DFT results

AlB3N2P2 [Pmm2] | DFT (LDA) | mean atomic volume: 13 Å³ per atom
ordered Zr0.5Ti0.5Si [Pmmm] | MACE-MPA-0 (machine-learned potential) | mean atomic volume: 17 Å³ per atom